First-principles data

Task: estimate the r2SCAN on r2SCAN+rVV10 geometries result for a slab model of the orthorhombic Pca21 HfO2 (001) surface (free-standing, 6 cation layers) (polar axis c, 1×2 cell, with 2 × (OH⁻ added on the positive face and H⁺ added on the negative face), doped with 1 Ca for Hf and 1 O vacancy per 52 Å² cell, dopants in the outermost cation layer at the polarization's negative face) (remark: not checked against measurements).
Answer: solution energy (taking up rock-salt CaO and giving off monoclinic HfO2) -0.952 eV per Ca